We ran PBEsol on Mg6SeTe5 (10-10) in P-3m1, no. 164 (10.7 Å thick) and found that its E_vac − E_VBM is 4.83 eV.
When a 2D slab of Ge5SiAsP5 in Cm, no. 8 (3 ML) is calculated with LDA (remark: doubtful), the E_vac − E_VBM is 4.97 eV.
When the (110) surface of NaYAgIn in P4mm (5.1 Å film) is calculated with r2SCAN (remark: doubtful), the density of states within about 0.2 eV of the Fermi energy is 0.370 states/eV per atom.
We ran BLYP on Pb2SeTe (11-20) in R-3m, no. 166 (8.8 Å thick) and found that its specific surface energy is 0.15 J m-2.